NiBi4 in P4/nbm, (100) surface, 13.0 Å film | HISS+SOC | work function: 3.9 eV
Co<sub>2</sub>MoTi<sub>3</sub>Si<sub>3</sub> in Amm2, orthorhombic, (010)-oriented surface, d<sub>slab</sub> = 10.7 Å | optPBE-vdW | density of states within about 0.2 eV of the Fermi level: 0.817 states/eV per atom
W<sub>2</sub>TaS<sub>6</sub> in Cm, monoclinic, two-dimensional crystal, 1 ML | HSE06+D3(BJ) (remark: doubtful: it includes the strain energy of another functional's geometry) | formation energy: -0.9 eV/atom
GeSe<sub>2</sub> (germanium(IV) selenide) in Fdd2, orthorhombic | HSE06 | theoretical band gap: 2.6 eV [lab value: GeSe2 (amorphous, glass): optical gap = 2.24 eV (approximate)]
TiCu<sub>2</sub>AgS<sub>4</sub> in I-42m, tetragonal, Sb substitutional on S (Sb<sub>S</sub>), on 1 of 16 sublattice sites | optPBE-vdW (remark: doubtful: it includes the strain energy of another functional's geometry) | substitution energy: 1.5 eV
Ta<sub>2</sub>Zn<sub>3</sub>O<sub>8</sub> in C2/c, monoclinic, Cu substitutional on Zn (Cu<sub>Zn</sub>) (site 2 of 2), on 1 of 6 sublattice sites | HSE06 | substitution energy: 2.2 eV
AuRu<sub>2</sub>Nb<sub>2</sub> in P4/mbm, tetragonal, neutral Nb-on-Au antisite defect (Nb<sub>Au</sub>), 30-atom supercell | r2SCAN+SOC | density of states within about 0.4 eV of the Fermi level: 0.685 states/eV per atom
HgCd<sub>2</sub>Mg<sub>3</sub>S<sub>6</sub> in Cm, monoclinic, neutral Cd vacancy (V<sub>Cd</sub>) (site 2 of 2), 36-atom supercell | optB88-vdW (remark: doubtful: the moment doesn't fit the electron count, so bands are partly filled on this k-mesh) | net spin moment of the cell: 1.893 μB | largest spin moment on one atom: 0.354 μB
MgTe (magnesium telluride) in R3m, rhombohedral, P substitutional on Te (P<sub>Te</sub>) (site 3 of 3), on 1 of 12 sublattice sites | PBEsol (remark: doubtful) | net spin moment of the cell: 0.371 μB | largest spin moment on one atom: 0.095 μB
LiO2 in Pbca, (001) surface, 11.0 Å film | PBEsol | mean distance to the nearest neighbour: 1.552 Å | distance between the film's outermost nuclei: 9.834 Å | shortest distance between two atoms: 1.333 Å
HfBi<sub>2</sub>FeO<sub>6</sub> in P2<sub>1</sub>/c, monoclinic, (010)-oriented surface, d<sub>slab</sub> = 9.0 Å | HSE06 | ionization potential: 5.7 eV
AgAu in Pmma, orthorhombic, (001)-oriented surface, d<sub>slab</sub> = 10.0 Å | AM05 (remark: doubtful) | work function: 4.9 eV
Al<sub>2</sub>Pt<sub>2</sub>Ba in P4/nmm, tetragonal, (100)-oriented surface, d<sub>slab</sub> = 4.4 Å | HSE06 (remark: doubtful: it includes the strain energy of another functional's geometry) | surface energy: 0.8 J/m2
MnFe3B4 in Pmm2, neutral O interstitial, 32-atom cell | PBEsol | density of states within about 0.4 eV of the Fermi level: 0.720 states/eV per atom | spin polarisation near the Fermi level: -27.71 % | net spin moment of the cell: 17.07 μB | largest spin moment on one atom: 1.662 μB
Bi<sub>2</sub>La<sub>4</sub>AsN<sub>2</sub> in C2/m, monoclinic | PBEsol | volume: 30 Å³/atom
PdMg<sub>2</sub> in I4/mcm, tetragonal, (101)-oriented surface, d<sub>slab</sub> = 8.4 Å | MS-PBEl | density of states within about 0.2 eV of the Fermi level: 0.376 states/eV per atom